With r2SCAN+D3(BJ)-ATM, we obtain for the (100) facet of K<sub>3</sub>InBr<sub>4</sub> (I4/mmm) (9.8 Å film) an ionization potential of 4.67 eV.
Calculations on the (001) surface of InAlSe2 (C2/c) (7.4 Å film) with DFT (LDA) yield an ionization potential of 5.13 eV.
Calculations on the (11-20) facet of CsBiSTe (R3m) (8.7 Å film) with HLE17 yield an ionization potential of 5.03 eV.
Calculations on the (100) facet of Hg<sub>5</sub>SeTe<sub>4</sub> (I-4) (10.2 Å film) with DFT (r2SCAN) yield an ionization potential of 5.50 eV.
Calculations on the (001) facet of Ca<sub>3</sub>TaN<sub>3</sub> (Cmcm) (10.2 Å film) with DFT (PBEsol) yield an ionization potential of 3.20 eV.
Calculations on the (110) facet of NaCl-type BaPo (12.5 Å film) with SCAN+rVV10 yield an ionization potential of 3.93 eV.
Calculations on a film with its surfaces parallel to the (100) planes of CsRbCaCl<sub>4</sub> (about 8 Å thick, with Ba for the outermost Ca) with hybrid DFT (HSE06) yield an ionization potential of 7.03 eV.
Calculations on the (11-20) facet of PbVAsO<sub>6</sub> (P312) (10.0 Å film) with DFT (LDA) yield an ionization potential of 7.28 eV.